Simulation summary

harmonic transition-state theory on RPBE//rev-vdW-DF2 gives the reaction Ru(EtCp)(dmpd)* → Ru(CH3C(CH)CHC(CH2)CH3)(EtCp)* + H* on Ru(10-15) precovered with 5.9 O per nm² (1.69 nm² cell, dmpd: 2,4-dimethylpentadienyl) (remark: the layer rearranges into a higher form than its reference, and a lower one may exist; the search may have missed a lower arrangement of the layer; may be too fast, as any rise to the separated fragments isn't counted) a log₁₀ of the forward rate constant kf (s⁻¹) at 200 °C of 8.7, a log₁₀ of the forward rate constant kf (s⁻¹) at 300 °C of 9.5, a log₁₀ of the forward rate constant kf (s⁻¹) at 400 °C of 10.1 and a log10(reaction probability per collision from the gas) at 300 °C, site blocking by the layer ignored of -6.2. harmonic transition-state theory on r2SCAN+rVV10//rev-vdW-DF2 gives the reaction Ru(acac)2(CO)2* → Ru(acac)(CO)2* + acac* on Al-terminated RuAl(100) precovered with 1.9 CH3CH(CH2)CH3 per nm² (1.61 nm² cell, acac: acetylacetonate) (remark: the same calculation in rev-vdW-DF2 missed its lab check on clean surfaces' barriers; may be too fast, as any rise to the separated fragments isn't counted) a log₁₀ of the forward rate constant kf (s⁻¹) at 200 °C of 11.5, a log₁₀ of the forward rate constant kf (s⁻¹) at 300 °C of 12.0 and a log₁₀ of the forward rate constant kf (s⁻¹) at 400 °C of 12.4. harmonic transition-state theory on r2SCAN+rVV10//rev-vdW-DF2 gives the reaction Co(acac)3* → Co(acac)2* + acac* on Co/Si-terminated CoSi(100) precovered with 14.1 Si per nm² (1.56 nm² cell, acac: acetylacetonate) (remark: the same calculation in rev-vdW-DF2 missed its lab check on clean surfaces' barriers; the surface itself rearranges; the energy of spin polarization is rev-vdW-DF2's; the slab's lower magnetic state isn't used; may be too fast, as any rise to the separated fragments isn't counted) a log₁₀ of the forward rate constant kf (s⁻¹) at 200 °C of 10.4, a log₁₀ of the forward rate constant kf (s⁻¹) at 300 °C of 11.3 and a log₁₀ of the forward rate constant kf (s⁻¹) at 400 °C of 12.0. harmonic transition-state theory on rev-vdW-DF2 gives the reaction SiH2I2* → SiH2I* + I* on Ni/Si-terminated NiSi(111) precovered with 1.9 (EtCp) per nm² (1.54 nm² cell) (remark: this method missed its lab check on clean surfaces' barriers) a log₁₀ of the forward rate constant kf (s⁻¹) at 200 °C of 11.7, a log₁₀ of the forward rate constant kf (s⁻¹) at 300 °C of 11.8, a log₁₀ of the forward rate constant kf (s⁻¹) at 400 °C of 11.9, a lg(k_rev/s⁻¹) at 300 °C, site-normalised, unit coverages of 0.8 and a log10(reaction probability per collision from the gas) at 300 °C, site blocking by the layer ignored of 0.0.